With r²SCAN+rVV10, we obtain for the ligand transfer F* + Hacac → acac* + HF, which hands acac to a top Ba atom (originally bonded to 7 F) on BaF2(111) (1.48 nm² cell) a O-Ba distance at the transition state (a bond that the reaction forms) of 3.53 Å, a H-F distance at the transition state (a bond that the reaction forms) of 0.93 Å, a H-O distance at the transition state (a bond that the reaction breaks) of 2.25 Å, a F-Ba distance at the transition state (a bond that the reaction breaks, shortest of 3) of 3.87 Å, a F-Ba distance at the transition state (a bond that the reaction breaks, longest of 3) of 6.40 Å and a lower bound on the transition state's imaginary frequency of 450 cm-1.